NbRhIrGa (space group #119)
functional: r²SCAN
400–700 nm absorption cross section per volume of a sphere in water in the small-particle limit: 7.4 μm²/μm³
700–1350 nm absorption cross section per volume of a sphere in water in the small-particle limit: 3.4 μm²/μm³

FeIrPt2 (space group #65)
functional: r²SCAN
mean Bader charge on iron atoms: 0.89 e
mean Bader charge on iridium atoms: -0.10 e
mean Bader charge on platinum atoms: -0.40 e

C32H30O8S2 (space group #2)
functional: r2SCAN+rVV10 shifted to the HSE06 gap
principal refractive index at 589 nm (axis inclined 20° to c): 1.57
refractive index at 589 nm in a direction 34° from the a axis: 1.63
principal refractive index at 589 nm (42° from b): 2.59

Ca2PdCu4Ge3 (space group #115)
functional: r²SCAN
spectral width of the hyperbolic regime: 0.00 eV
average interband dielectric loss factor ε″ over the 800–2500 nm band: 35

BaAl2Se2S2 (space group #66)
functional: r2SCAN+rVV10
DOS effective mass md* of the conduction band: 0.77 mₑ
CB effective density of states at 300 K: 1.7e+19 per cm³
ΔE to next CB: 0.26 eV
hole effective mass mh*: 0.93 mₑ
hole density-of-states effective mass: 2.0 mₑ
300 K effective density of valence-band states NV: 7e+19 per cm³

C28H26N2O4Ti (space group #5)
functional: r2SCAN+rVV10
computed direct gap Eg^dir: 1.88 eV

Mn3GaC (space group #221)
functional: r²SCAN
interband contribution to ε2 at 0.5 eV: 41
interband contribution to ε2 at 0.75 eV: 28
interband contribution to ε2 at 1 eV: 28
interband contribution to ε2 at 1.25 eV: 21
interband contribution to ε2 at 1.5 eV: 24
interband contribution to ε2 at 2 eV: 19

V2GaN (space group #166)
functional: r²SCAN
average QTAIM atomic volume of V: 9.8 Å^3
average QTAIM atomic volume of Ga: 18.4 Å^3
average QTAIM atomic volume of N: 9.8 Å^3

CuSnIrS4 (space group #74)
functional: r²SCAN
mean Bader charge on copper atoms: 0.58 e
mean Bader charge on tin atoms: 1.63 e
mean Bader charge on iridium atoms: 0.63 e
mean Bader charge on sulfur atoms: -0.71 e

CaEu2Ag3Pb3 (space group #187)
functional: r²SCAN
modulus of the europium nuclear quadrupole coupling e²Qq/h: 24.7 MHz
highest-frequency Eu NQR line: 7.41 MHz

C24H16Cl4Cu2FeN8 (space group P-1)
functional: r2SCAN+rVV10
electron effective mass m*: 5.50 mₑ

BaCd(CO3)2 (space group #148)
functional: HSE06
computed VBM–CBM gap: 5.46 eV